Calculated properties

r2SCAN+rVV10 gives S2SbSn6Te3 (#12) an imaginary part of the interband dielectric function at 0.5 eV of 32, an imaginary part of the interband dielectric function at 0.75 eV of 23, an imaginary part of the interband dielectric function at 1 eV of 26, an imaginary part of the interband dielectric function at 1.25 eV of 39, an imaginary part of the interband dielectric function at 1.5 eV of 47 and an imaginary part of the interband dielectric function at 2 eV of 45.

r²SCAN gives ThAu2In (Fm-3m) a DOS(E_F) (with SOC) of 0.48 per eV per atom.